Computed values

CsI2 (No. 139) was studied in r2SCAN+rVV10 shifted to the HSE06 gap, where its refractive index at 589 nm equals 3.34.
a ZnGeAs2(110)/SiGe(110) heterostructure was studied in HSE06 (remark: not checked against measurements), where its valence band discontinuity ΔE_v (positive if higher in ZnGeAs2) equals -0.22 eV and its conduction band discontinuity ΔE_c (positive if higher in ZnGeAs2) equals -0.19 eV.
Within G₀W₀@r2SCAN, plus r2SCAN's shift by spin-orbit coupling, chalcopyrite CuGaTe2 (I-42d) (on the r2SCAN+rVV10 structure) is found to have a theoretical minimum direct band gap of 1.23 eV. As measured, it has a band gap of 1.24 eV (300 K, p-type).
Within r2SCAN, Ti3TeSe6 (P-3m1) is found to have a total magnon bandwidth W_mag of 188 meV.
Within r2SCAN + SOC, Nb2Co2Zn (P4/mbm) is found to have a Co orbital moment for magnetization along the c axis of 0.039 μB.
Within r2SCAN, K2Hg(SeO3)2 (No. 166) is found to have a size of the Hg NMR quadrupolar coupling C_Q of 80.9 MHz and a highest NQR transition frequency for Hg of 40.4 MHz.
single-layer arsenene supported on TaC(100) was studied in r2SCAN+rVV10, where its change in vacuum level upon adsorption of the 2D material equals 0.339 eV.
Within HSE06, Hf on Al's site next to a vacancy of O in rhombohedral LaAlO3 (R-3c) (remark: shallow levels aren't counted) is found to have a highest stable charge state of 3 e and a lowest stable charge state of -1 e.